First-principles data

crystal & space group & theory & VPdNi$_4$–VAuNi$_4$ mixing energy (F$\bar{4}$3m endmembers as reference) [meV/atom] \\
\hline
cubic Ni$_{16}$AuPd$_3$V$_4$ & No. 215 & r2SCAN & -3.036 \\